{"formula": "SnNb3S6", "sg": "P63/mcm", "xc": "HSE06 + SOC", "intrinsic σ/τ along the a axis at 300 K [×10¹⁸ per Ω m s]": 180, "intrinsic σ/τ along the a axis at 600 K [×10¹⁸ per Ω m s]": 180, "intrinsic σ/τ along the a axis at 900 K [×10¹⁸ per Ω m s]": 180, "c-axis electrical conductivity per relaxation time σ/τ of the undoped material at 300 K [×10¹⁸ per Ω m s]": 3.8, "c-axis electrical conductivity per relaxation time σ/τ of the undoped material at 600 K [×10¹⁸ per Ω m s]": 4.3, "c-axis electrical conductivity per relaxation time σ/τ of the undoped material at 900 K [×10¹⁸ per Ω m s]": 5.1}
{"formula": "Nb3B2", "sg": "P4/mbm, No. 127", "case": "T = 600 K", "xc": "DFT-r2SCAN", "3rd-order/2nd-order force ratio in percent for thermal displacements with classical statistics": 13, "four-phonon scattering as a percentage of all scattering of heat-carrying phonons": 15, "coherences' conductivity κC as a percentage of total lattice thermal conductivity": 0.00}
{"formula": "Hg3Te2Br2", "sg": "I2_13, No. 199", "xc": "r2SCAN+rVV10", "rms vibrational amplitude of mercury along a single axis at T = 0 K [angstrom]": 0.050, "rms vibrational amplitude of tellurium along a single axis at T = 0 K [angstrom]": 0.044, "rms vibrational amplitude of bromine along a single axis at T = 0 K [angstrom]": 0.057}
{"formula": "NbOF3", "sg": "Aem2", "xc": "r2SCAN+rVV10", "constant-volume specific heat capacity at 298 K [J/g·K]": 0.597}
{"formula": "thallium tetrachloroaluminate", "sg": "Pnma, No. 62", "case": "free carriers (electrons)", "xc": "HSE06 + SOC", "S at carrier concentration 1e+18 cm⁻³ and T = 600 K [μV/K]": -731, "S at carrier concentration 1e+19 cm⁻³ and T = 600 K [μV/K]": -532, "S at carrier concentration 1e+20 cm⁻³ and T = 600 K [μV/K]": -334, "S at carrier concentration 1e+21 cm⁻³ and T = 600 K [μV/K]": -130}
{"formula": "ZrVSi", "sg": "P4/nmm", "xc": "DFT-r2SCAN", "phonon free energy at 50 K [meV/atom]": 47, "phonon free energy at 100 K [meV/atom]": 46, "phonon free energy at 200 K [meV/atom]": 35, "phonon free energy at 298 K [meV/atom]": 15, "phonon free energy at 600 K [meV/atom]": -86, "phonon free energy at 1000 K [meV/atom]": -279}
{"formula": "MnIn2F8", "sg": "C2/m", "case": "at 300 K", "xc": "r2SCAN+U", "lattice thermal conductivity along the a axis [W/m-K]": 3.2, "b-axis lattice thermal conductivity [W/m-K]": 2.5, "κL,c [W/m-K]": 2.0}
{"formula": "RbLiSe", "sg": "P4/nmm, No. 129", "xc": "r2SCAN+rVV10", "nearest-neighbour Li–Se distance [angstrom]": 2.66, "nearest-neighbour Rb–Li distance [angstrom]": 3.42}